Calculated properties

compound; space group; system; functional; remark; result
In4NPAs2; P3m1, trigonal; pressurized to 2 GPa; PBEsol; -; mean density of states in a window of roughly ±0.2 eV centred on EF 0.106 states/eV per atom
Hf4VCN4; I4mm, tetragonal; -; MS0; doubtful: the cell isn't fully relaxed; "mean density of states in a window of roughly ±0.2 eV centred on EF 0.370 states/eV per atom; highest spin moment of any atom 0.032 μB"
CoCu2Al4; C2/m, monoclinic; +1% biaxial strain parallel to (001); PBEsol; -; "mean density of states in a window of roughly ±0.2 eV centred on EF 0.515 states/eV per atom; elastic strain energy 1.545 meV atom⁻¹; average in-plane stress (σxx + σyy)/2 (tensile > 0) 1.671 GPa"
In2AlAs2Sb; P-3m1, trigonal; -1% biaxial strain parallel to (0001); LDA; -; mean density of states in a window of roughly ±0.2 eV centred on EF 0.464 states/eV per atom